Simulation summary

With RPBE, we obtain for interstitial H at the Σ11 (113)[1-10] symmetric tilt grain boundary in L12 Al3Sc (solute coverage of 0.9 nm⁻²) (remark: not checked against measurements) a segregation energy at the most favourable site relative to the corresponding bulk Al3Sc site, negative if bound of -0.73 eV.